iridium dioxide [P4<sub>2</sub>/mnm], Cu diffusing interstitially / r²SCAN (remark: a structure wasn't relaxed in its final electronic state) / net atomic charge of Cu from Bader analysis, lowest-energy state: 0.90 e / magnetic moment of the copper atom in the minimum-energy configuration: 0.0 Bohr magnetons / ΔV<sub>rel</sub> (ground state): 9.6 Å3 / d<sub>min</sub>(Cu-O) in the lowest-energy configuration: 1.96 angstrom / d<sub>min</sub>(Cu-Ir) in the lowest-energy configuration: 2.49 angstrom
amorphous In-Ga-Zn-O (In:Ga:Zn = 2:1:1), O atom (of a hydroxyl; neighbours Zn at 2.02 Å (which has 4 O), Zn at 2.09 Å (5 O), In at 2.17 Å (6 O); H at 0.996 Å; 1.0 Å from the defect) at interstitial H (charge +1; as a hydroxyl; nearest metals Zn at 2.4 Å, In at 2.6 Å, Zn at 2.6 Å, Ga at 2.7 Å and In at 2.8 Å), 1 eV broadening, energy scale calibrated to ZnO's measured peak / LAK with a full core hole on r²SCAN geometries (remark: such values missed their lab check; a learned potential made the glass; includes a lasting rearrangement of the glass) / onset energy of the oxygen K-edge NEXAFS spectrum at the 0.25 Mb level: 533.52 eV / intensity-weighted mean energy of the O K-edge absorption (528–548 eV): 539.68 eV / X-ray absorption peak energy E<sub>p</sub> (O K edge, 1st of 2 peaks): 535.5 eV / O K-edge NEXAFS peak energy (2nd peak out of 2): 539.0 eV
silicon carbide [P6<sub>3</sub>mc], substitutional Se on the Si site at the (4,2) single Shockley stacking fault on the (0001) plane, 6H polytype, Zhdanov numbers counted towards the Si face, charge 0 / PBEsol on r²SCAN geometries (remark: not checked against measurements; a lower structure may be missing) / ΔE<sub>seg</sub> (site adjacent to the fault plane, nearest position, negative = segregation favored): 0.167 eV / ΔE<sub>seg</sub> (most favorable site near the fault, negative = segregation favored): -0.011 eV
the gas-phase dissociative ionization e⁻ + PH2(NHMe) → PH2⁺ + NHMe + 2 e⁻ / r²SCAN-D4//ωB97X-D3(BJ) (remark: not checked against measurements) / thermodynamic energy threshold E<sub>thr</sub> at 0 K: 12.91 eV
three-step thermal ALD of Mo on the Mo(110) surface with sequential Mo(C<sub>6</sub>H<sub>6</sub>)<sub>2</sub>, O<sub>2</sub> and CH<sub>3</sub>OH exposures, doses: 10 Pa for 2 s then 100 Pa for 10 s then 100 Pa for 10 s, with 5 s purges / a mean-field microkinetic model on r²SCAN+rVV10//rev-vdW-DF2 (worse than guessing on published processes) (remark: this model missed its lab check; the model has no sink for the precursor's carbon, so any that stays limits growth; no sign that the precursor is stable; saturation is unsure, as dense layers rebuild the surface; the window has gaps; near this end, may be a numerical spike; near this end, growth that counts as self-limited may still rise with the dose) / atomic layer deposition window, upper temperature (scanned 50–400 °C): 400 °C
isolated Co adatom on the bare TiN(100) surface / rev-vdW-DF2 (remark: the same calculation in r2SCAN+rVV10 missed its lab check on barriers; functionals disagree on its spin) / E<sub>d</sub> (hopping, easiest direction): 0.199 eV
reaction Ti(CH3CH(CH3)O)2* → Ti(CH3CH(CH3)O)(CH3C(CH3)O)* + H* on Al-terminated Al3Ti(110) / harmonic transition-state theory on optB88-vdW//rev-vdW-DF2 (remark: the same calculation in rev-vdW-DF2 missed its lab check on barriers; the barrier may be too low, as DFT didn't follow the whole path) / base-10 logarithm of the forward reaction rate constant in s⁻¹ at 200 °C: 3.5 / base-10 logarithm of the forward reaction rate constant in s⁻¹ at 300 °C: 5.0 / base-10 logarithm of the forward reaction rate constant in s⁻¹ at 400 °C: 6.1
the gas-phase ion-pair formation e⁻ + 1-C4F8 → CF3CF2CFCF⁺ (rearranged) + F⁻ + e⁻, parent molecule: octafluoro-1-butene / ωB97M-V//ωB97X-D3(BJ) (remark: not checked against measurements) / thermodynamic energy threshold E<sub>thr</sub> at 0 K: 9.56 eV
Al incorporated on an interfacial Sc lattice site in a commensurate Al<sub>3</sub>Sc(111)/Ti(0001) heterostructure, substituting for Sc 1.3 Å from the interface plane, one antisite atom per 0.87 nm², matched at 1:4 surface cells, rotated by 0°, Ti strained by -1.6% and -1.6% / r²SCAN (remark: not checked against measurements; an idealized interface, with no sites tried inside the Ti) / energy of the segregated solute minus that of the solute on a substitutional site in bulk Al<sub>3</sub>Sc: -1.60 eV
gas-phase reaction MoCl5 + NH3 → MoCl4(NH2) + HCl / ωB97M-V//PBE0-D3(BJ) (remark: not checked against measurements; the barrier from the reactants' complex may be much higher) / enthalpy of activation at 298 K (one step, relative to separated reactants): 21.1 kJ mol⁻¹ / Gibbs free energy of activation at 298 K and 1 bar (one step, relative to separated reactants): 65 kJ mol⁻¹ / Gibbs free energy of activation at 500 K and 1 bar (one step, relative to separated reactants): 96 kJ mol⁻¹ / Gibbs free energy of activation at 700 K and 1 bar (one step, relative to separated reactants): 127 kJ mol⁻¹
amorphous In-Ga-Zn-O (In:Ga:Zn = 3:2:1), H atom (neighbours In at 1.86 Å (which has 6 O), In at 1.92 Å (5 O); nearest O at 2.36 and 2.43 Å) at interstitial H (charge -1; as H on metal; nearest metals In at 1.9 Å, In at 1.9 Å, Zn at 2.7 Å, In at 3.2 Å and In at 3.3 Å) / LAK on r²SCAN geometries (remark: such values missed their lab check, which had only other elements; a learned potential made the glass; usually not the lowest form at this charge) / ²H quadrupolar coupling constant (C_Q): 0.042 MHz / quadrupole asymmetry parameter η: 0.82
Cu Σ5 (001) twist GB (fcc) with N, one solute atom per 0.64 nm² / RPBE (remark: only its sign in r2SCAN was checked against measurements) / free-surface minus interface segregation energy per solute atom (Rice-Wang, negative = embrittling), with the most stable site on either fracture surface: -0.94 eV
diamond (carbon), V_C, charge +2, no free-carrier scattering / r²SCAN + T-matrix and Boltzmann transport (remark: this method missed its lab check on dopants that give free carriers; a lower structure may have been missed; this charge state may not be the stable one) / κ<sub>lat</sub>(300 K) at a defect concentration of 1×10¹⁷ cm⁻³: 2330 W/mK / phonon thermal conductivity at 300 K and a defect density of 1 × 10¹⁸ cm⁻³: 2200 W/mK / lattice thermal conductivity at 300 K for a defect concentration of 1 × 10¹⁹ cm⁻³: 1530 W/mK / lattice thermal conductivity (LTC) with 1 × 10^20 defects/cm^3 at T = 300 K: 639 W/mK / phonon thermal conductivity at 300 K and a defect density of 1 × 10²¹ cm⁻³: 226 W/mK
isolated Pd⁰–Ag⁰ atom pair, lowest electronic state found, relative to the separate atoms / scalar-relativistic LDA (remark: not checked against measurements) / interatomic potential at 1.4 Å: 37.79 eV / interatomic potential at 1.5 Å: 23.52 eV / interatomic potential at 1.6 Å: 14.17 eV / interatomic potential at 1.8 Å: 4.196 eV / interatomic potential at 2 Å: 0.142 eV / interatomic potential at 2.2 Å: -1.413 eV
CaPt<sub>5</sub> [P6/mmm] / r²SCAN+SOC + Boltzmann transport (remark: the same calculation in r2SCAN missed its lab check) / phonon-limited electrical resistivity along a at 295 K: 27.7 μΩ·cm / electron-phonon resistivity at 295 K along [001]: 18.5 μΩ·cm / ρ<sub>ph</sub>,avg at 295 K (average over directions): 23.7 μΩ·cm
iridium [Fm-3m], freestanding 1.16 nm thick membrane with (100) surface orientation, made, 6 atomic layers, with 6.7 F atoms/nm² adsorbed in an ordered layer on the top face, 300 K, current along [001] / r²SCAN (remark: not checked against measurements) / G<sub>ball</sub>/W (ΔE<sub>F</sub> = -0.2 eV): 21.1 G₀/nm / G<sub>ball</sub>/W (ΔE<sub>F</sub> = -0.1 eV): 19.7 G₀/nm / G<sub>ball</sub>/W (ΔE<sub>F</sub> = +0.1 eV): 19.3 G₀/nm / G<sub>ball</sub>/W (ΔE<sub>F</sub> = +0.2 eV): 18.1 G₀/nm
Y single atom on pristine 1H-phase MoS<sub>2</sub> monolayer, free-standing, where it lands, in a periodic sheet of 81 atoms / HSE06+rVV10 on r²SCAN+rVV10 geometries / highest occupied eigenvalue aligned to the electrostatic vacuum potential on the atom's side: -4.15 eV / E<sub>LUMO</sub> vs. vacuum level on the side with the atom: -3.49 eV
thermal ALD of Rh on Rh(111) from Rh(Me-amd)(CO)2, then B2H6, doses: 10 Pa for 2 s then 100 Pa for 10 s, with 5 s purges, Me-amd: N,N'-dimethylacetamidinate / a mean-field microkinetic model on optB88-vdW//rev-vdW-DF2 (worse than guessing on published processes) (remark: this model missed its lab check; the model has no sink for the precursor's carbon, so any that stays limits growth; saturation is unsure, as dense layers rebuild the surface; no growth of Rh, with solid B favoured; that may be false, as this functional puts deposition too far uphill) / net Rh loading per cycle at T = 100 °C: 0.00 atoms/nm² / net Rh loading per cycle at T = 200 °C: 0.023 atoms/nm²
gaseous InCl3⁻, doublet, anion of: indium trichloride / ωB97X-D3(BJ) / centre-to-ligand In–Cl distance: 2.428 angstrom / Cl-In-Cl bond angle: 107 deg
gas-phase reaction ReH(CO)5 → ReH(CO)4 + CO / r²SCAN-D4//PBE0-D3(BJ) (remark: not checked against measurements) / bond dissociation enthalpy (BDE) at 298 K: 208.3 kJ mol⁻¹
CH<sub>3</sub>O overlayer on the Si-terminated (011) face of PtSi (b < a < c axis setting), 1.58 nm² cell / r²SCAN+rVV10//rev-vdW-DF2 (remark: not checked against measurements; the surface itself rearranges; may be far too high, as forms that rebuild the surface were set aside) / adlayer energy of formation normalized per adsorbate, 7.6 adsorbates per nm², reference gases CH<sub>4</sub>, H<sub>2</sub>O and H<sub>2</sub>: -0.11 eV / adlayer energy of formation normalized per adsorbate, 10.1 adsorbates per nm², reference gases CH<sub>4</sub>, H<sub>2</sub>O and H<sub>2</sub>: 0.29 eV / adlayer energy of formation normalized per adsorbate, 10.8 adsorbates per nm², reference gases CH<sub>4</sub>, H<sub>2</sub>O and H<sub>2</sub>: 0.46 eV
α-cristobalite SiO2(101) with 4.9 Si-H per nm², reaction Si-H* + SiMe3(NMe2) → Si-SiMe3* + HNMe2 (SiMe3(NMe2) = (dimethylamino)trimethylsilane), 1.63 nm² cell, gas at 10 Pa / transition-state theory on ωB97M-V//r²SCAN+rVV10 (remark: r2SCAN+rVV10 missed its lab check on sticking probabilities; with estimated vibrations) / log10 of the forward rate constant from the adsorbed state (s⁻¹) at 250 °C: -8.9
transition state of the gas-phase protolysis CoCp(CO)2 + HI → CoI(CO)2 + CpH, singlet path / ωB97X-D3(BJ) / breaking cobalt–carbon bond distance: 2.06 angstrom / Mayer bond order for the Co-C bond being cleaved: 2.20 / breaking hydrogen–iodine bond distance: 2.23 angstrom / Mayer bond order for the H-I bond being cleaved: 0.36 / forming Co–I bond length: 3.43 angstrom / Mayer bond order between the bond-forming Co and I atoms: 0.20
amorphous HfO2 with 6.7 OH per nm², reaction O-H* + HfCp2Me2 → O-Hf(C5H5)2Me* + CH4 (HfCp2Me2 = bis(cyclopentadienyl)dimethylhafnium) at a full inhibitor layer of butanethiol (bound by BuSH + OH* → C4H9S* + H2O; 3.3 per nm²), less one molecule per cell,, 1.19 nm² cell / ωB97M-V//r²SCAN+rVV10 (remark: not checked against measurements; one patch of a glass that a learned potential made; the top may be a constrained point on the way into the layer) / transition-state energy referenced to the reactants at infinite separation: -0.54 eV / E<sub>TS</sub>(inhibited) − E<sub>TS</sub>(uninhibited), each at its best site: -0.21 eV